Calculated properties

rhombohedral barium titanium oxide (space group R3m), C in an interstitial position (C<sub>i</sub>) / HSE06 (remark: a lower state may be missing; a further charge may be stable; this method missed its lab check) / maximum stable charge state, q<sub>max</sub>: 4 e / lower limit of the stable charge states: -2 e